Simulation summary

ordered LaZn₁.₅Cd₀.₅ (space group No. 187) was studied in rSCAN (remark: doubtful: it includes the strain energy of another functional's geometry), where its formation energy referenced to the P6/mmm phases of LaCd₂ and LaZn₂ equals 21.87 meV atom⁻¹.